When trigonal Ga5AlN3As3 (space group P3m1, no. 156) is calculated with PBEsol, the formation energy is -0.20 eV per atom.
We ran PBEsol on rhombohedral Pb2MgSn2Te5 (space group R-3m, no. 166) and found that its formation energy is -0.41 eV per atom.